Simulation summary

crystal; space group; method; result
NiCu2F8; P21/c, no. 14; r²SCAN+U; "electrons per atom (filled shells, Cu 3d) 8.9; band centre from the valence band top (filled shells, Cu 3d) -3.62 eV; electrons per atom (filled shells, Ni 3d) 8.1; band centre from the valence band top (filled shells, Ni 3d) -1.61 eV; electrons per atom (filled shells, F 2p) 5.6; band centre from the valence band top (filled shells, F 2p) -2.51 eV"
Pt3RhTa; C2/c, no. 15; r2SCAN; "mean Bader charge (Ta) 1.78 e; mean Bader charge (Rh) -0.16 e; mean Bader charge (Pt) -0.54 e"